Crystal  Case  Functional  Remark  ¹⁷O quadrupolar coupling constant C_Q [MHz]
non-crystalline InGaZnO4 formed by cooling at 270 kelvin per picosecond  O atom (bonded to 1 In and 2 Ga at 1.80 to 2.16 Å), undefected host, quenched structure no. 5  HSE06 on r2SCAN geometries  such values missed their lab check; a learned potential made the glass  4.80